Q: What does DFT-HSE06 give for Fe on In's site in bixbyite In2O3 in Ia-3 (charge 0, spin 5/2, on the In site with 6 O at a mean 2.19 Å, about C2 symmetry, nucleus: In with 6 O at 2.12 to 2.24 Å, 3.35 Å from the atom with the most spin, mean of 2 alike) (remark: the isotropic part lacks core polarization)?
A: The isotropic ¹¹⁵In hyperfine coupling a is -1.52 MHz and the axial ¹¹⁵In hyperfine coupling b (A∥ = a + 2b) is 0.45 MHz.

Q: What does DFT-HSE06 give for a Tc dopant on a Ga site in InGaZnO₄ (IGZO) in No. 10 (Ga and Zn ordered in rows, charge +2, spin 1, about Cs symmetry, nucleus: In with 6 O at 2.15 to 2.31 Å, 3.67 Å from the atom with the most spin) (remark: the isotropic part lacks core polarization)?
A: The isotropic ¹¹⁵In hyperfine coupling a is 11.7 MHz and the axial ¹¹⁵In hyperfine coupling b (A∥ = a + 2b) is 1.86 MHz.